We ran GGA-PBE on vanadium dioxide(B) (C2/m, No. 12) (+1.6% biaxial strain in the (001) plane) and found that its magnetic moment per atom is 0.3 Bohr magnetons per atom. When cobalt aluminide (CoAl) (Cm, No. 8) is calculated with GGA-PBE, the magnetic moment per atom is 0.1 Bohr magnetons per atom. When Rh₂Co₃Al₅ intermetallic (P6̄m2, No. 187) is calculated with GGA-PBE, the magnetic moment per atom is 0.6 Bohr magnetons per atom. When strontium cadmium osmium oxide (Sr₂CdOsO₆) (Fm3̄m, No. 225) is calculated with GGA-PBE, the magnetic moment per atom is 0.2 Bohr magnetons per atom. We ran HSE on OsK₂Cl₄Br₂ (Imm2, No. 44) and found that its magnetic moment per atom is 0.2 Bohr magnetons per atom. When titanium vanadium oxide (Ti₃VO₈) (Cm, No. 8) (-0.5% biaxial strain in the (001) plane) is calculated with GGA-PBE, the magnetic moment per atom is 0.1 Bohr magnetons per atom. When iron palladium (FePd) (R3̄m, No. 166) is calculated with r²SCAN, the magnetic moment per atom is 1.7 Bohr magnetons per atom. In the lab, FePd (disordered fcc, Fm-3m) shows a saturation moment per atom of 1.5 μB (298 K, atomically disordered). When GdOs₃Pb₂ intermetallic (P6/mmm, No. 191) (at 3 GPa) is calculated with GGA-PBEsol, the magnetic moment per atom is 1.0 Bohr magnetons per atom. When Sb₂TiAlO₆ (Pmm2, No. 25) (at 5 GPa) is calculated with GGA-PBEsol, the magnetic moment per atom is 0.1 Bohr magnetons per atom. We ran GGA-PBE on Fe₃P₂O₁₀ (C2/m, No. 12) and found that its magnetic moment per atom is 0.8 Bohr magnetons per atom. We ran GGA-PBEsol on Hf2WTiO8 (Pm) (-2.4% biaxial strain in the (001) plane, other dimensions held) and found that its magnetic moment per atom is 0.0 Bohr magnetons per atom. We ran SCAN on CoCuAl intermetallic (F4̄3m, No. 216) and found that its magnetic moment per atom is 0.5 Bohr magnetons per atom.